Computed values

HSE06 predicts that an Y monovacancy in cubic Y2O3 (on the Y site with 6 O neighbours at a mean 2.28 Å, net spin 1 μB at charge -2 and 0 μB at charge -3) (remark: one charge is never the lowest (negative U)) has a triple acceptor level (−2/−3) above Ev of 1.58 eV and a triple acceptor level (−2/−3) below Ec of 4.08 eV.
PBEsol gives amorphous Ru45W30N25 (melt-quenched) (remark: a learned potential made the glass) a characteristic distance from N to its nearest N neighbour of 2.65 Å, a typical nearest-neighbor distance dNN from N sites to W atoms of 2.01 Å, a typical nearest-neighbor distance dNN from N sites to Ru atoms of 2.04 Å, a characteristic distance from W to its nearest W neighbour of 2.82 Å, a typical nearest-neighbor distance dNN from W sites to Ru atoms of 2.56 Å and a characteristic distance from Ru to its nearest Ru neighbour of 2.57 Å.
PBEsol predicts that zinc blende ZnS with Ca on 8.33% of the cation sites (stress-free, one quasi-random Zn44Ca4S48 cell) (remark: not checked against measurements) has a unit-cell dimension a of 5.423 Å.
LAK on r2SCAN geometries gives a Zn atom (bonded to 4 O at 1.90 to 2.02 Å) in non-crystalline In–Ga–Zn oxide with [In]:[Ga]:[Zn] = 1:3:6 (defect-free, quenched sample 7) (remark: such values missed their lab check; a learned potential made the glass) a ⁶⁷Zn quadrupolar coupling constant C_Q of -15.7 MHz.
DD-RSH-CAM gives Be on Ge's site in Ge4Se3S (space group P-1) (an ordered alloy, on the 2i site with 1 S + 2 Se neighbours at a mean 2.53 Å) (remark: a lower state may be missing) an only thermodynamically stable charge state of 0.00 e.
transition-state theory with Eckart tunneling on PW6B95-D3(BJ)//ωB97X-D3(BJ) gives the protolytic ligand substitution of PtF6(g) with (CH3)2NNH2(g) that produces Pt(CH3N(CH3)NH)F5(g) and releases HF(g) (remark: the same calculation in ωB97M-V missed its lab check on rates; in ωB97M-V at 300 °C it's limited by collisions, so only an upper bound; one step's saddle wasn't found in DFT; needs a change of spin, so may be far slower; overstated, as the saddle lies below the reactants; a path in another spin may be far faster; strong spin-orbit coupling is left out) a common logarithm of the limiting high-pressure second-order rate constant in cm³/(molecule·s) at 100 °C via the singlet pathway of -9.5, a common logarithm of the limiting high-pressure second-order rate constant in cm³/(molecule·s) at 200 °C via the singlet pathway of -9.5, a common logarithm of the limiting high-pressure second-order rate constant in cm³/(molecule·s) at 300 °C via the singlet pathway of -9.4 and a common logarithm of the limiting high-pressure second-order rate constant in cm³/(molecule·s) at 400 °C via the singlet pathway of -9.4.
r2SCAN ΔSCF on HSE06 geometries predicts that an O atom (bonded to 1 H at 0.97 Å and 2 Hf at 2.24 to 2.31 Å; bonded to the added H; 0.3 Å into the amorphous HfO2 from the interface) at an O vacancy with added 2 H (charge +4; 0.5 Å into the amorphous InGaZn4O7 from the interface) in a stack of a-HfO2 on a-InGaZn4O7 (remark: atoms' shifts narrowly missed their lab check; one small model of the interface; includes a wider rearrangement of the stack; an unsure alignment; atoms move off their sites; the passivant doesn't stay bonded at the defect; the defect has rebonded away from its first site) has an O 1s core-level shift (CLS) referenced to the same atom in the defect-free cell of 2.20 eV.
LDA predicts that polar orthorhombic (Pca21) HfO2 with La on 6.25% of the cation sites, compensating vacancies on 1.56% of the O sites and uncompensated vacancies on 1.56% of the O sites (stress-free, one quasi-random Hf30La2O62 cell, uniform polarization reversal with oxygen crossing the cation planes, through Pbcm) (remark: not checked against measurements; an electronic state is unsure; a structure wasn't relaxed in its final electronic state; sensitive to the k-mesh or electronic state) has a ferroelectric switching barrier of 139.2 meV per formula unit and an E_reversed − E_initial (dopants fixed in place) of -0.4 meV per formula unit.
r2SCAN+rVV10//rev-vdW-DF2 gives the reaction TiCl4* → TiCl3* + Cl* on Al-terminated γ-TiAl(110) precovered with 17.5 Al per nm² (1.37 nm² cell) (remark: the same calculation in rev-vdW-DF2 missed its lab check on clean surfaces' barriers; the energy of spin polarization is rev-vdW-DF2's; DFT didn't follow the whole path; the slab's lower magnetic state isn't used) an intrinsic activation energy of the surface step, from the adsorbed reactant of 0.31 eV, an apparent activation barrier, referenced to the gas-phase reactant of -0.55 eV and a transition-state energy relative to that on the clean surface, both referenced to the gas phase of 1.42 eV.
r2SCAN+rVV10 gives AlN with dual cation substitution by Li (16.7%) and Ta (16.7%) in the layered-hexagonal (h-BN-type) phase, layers held planar (stress-free, one quasi-random Al32Li8Ta8N48 cell) (remark: not checked against measurements) a unit-cell dimension a of 3.361 Å and a cell parameter c of 4.258 Å.
HSE06 ΔSCF on r2SCAN+rVV10 geometries predicts that a C atom (bonded to 3 H and Si) of intact adsorbed SiMeCl3 on amorphous HfO2 with a surface OH density of 6.7 nm⁻² (coverage 0.84 per nm²) (remark: its lab check passed, but had no case like this; one small patch, and a learned potential made the glass; at best metastable, as a reacted form is lower; a bond of the surface opens) has a C 1s binding energy (referenced to the vacuum level of the adsorbate-free surface, calibrated to one measured line) of 289.11 eV.
r²SCAN gives a Ga self-interstitial paired with Ca on the Ga site in β-Ga2O3 (space group C2/m) (charge +2, on the Ga site with 4 O at 1.84 to 1.87 Å and the Ga site with 6 O at 1.94 to 2.07 Å) a net atomic charge from Bader analysis for one O atom 3.4 Å from the center of the defect of -1.31 e, a net atomic charge from Bader analysis for one O atom 4.1 Å from the center of the defect of -1.33 e, a net atomic charge from Bader analysis for one Ga atom 4.2 Å from the center of the defect of 1.88 e and a net atomic charge from Bader analysis for one O atom 4.4 Å from the center of the defect of -1.33 e.
HSE06 predicts that Bi on the S site in wurtzite CdS has a shortest Bi–S separation, defect charge +3 of 2.74 Å, a bismuth displacement from the lattice site in the +3 charge state of 2.28 Å, a shortest Bi–Cd separation, defect charge +1 of 2.84 Å, a bismuth displacement from the lattice site in the +1 charge state of 0.08 Å, a shortest Bi–Cd separation, defect charge 0 of 2.77 Å and a bismuth displacement from the lattice site in the 0 charge state of 0.07 Å.
HISS gives chlorine substituting for oxygen in amorphous indium gallium zinc oxide (In:Ga:Zn = 2:1:1) (at an O site originally bonded to Zn at 1.94 Å, In at 2.12 Å, In at 2.14 Å, In at 2.19 Å) (remark: a learned potential made the glass; not checked against measurements; one site in one model; includes a lasting rearrangement of the glass) a Fermi level, counted upwards from the conduction band minimum, at which the ion takes two electrons and parts into a neutral O vacancy and a distant ion (charge +1) of 0.35 eV.
B3LYP-D4/C-PCM gives the first intermediate in the aqueous cleavage of the Si-O bond of Si(CH3)2(OH)-OSiH3 (a cluster model of a low-k organosilicate) by H2PO4⁻ (3 further explicit waters, etchant at 1 mol/L, associative path; at this point: adduct) a r(Si–O_leaving) of 1.796 Å.
r2SCAN+rVV10 predicts that wurtzite GaN with Li on 8.33% of the cation sites and P on 8.33% of the cation sites (stress-free, one quasi-random Ga40Li4P4N48 cell, lowest unconstrained path found for polarization reversal in 48 formula units) has a saddle-point volume per cation site of 22.64 Å^3, a c/a (TS) of 1.643 and a calculated energy gap (at the transition state) of 1.2 eV.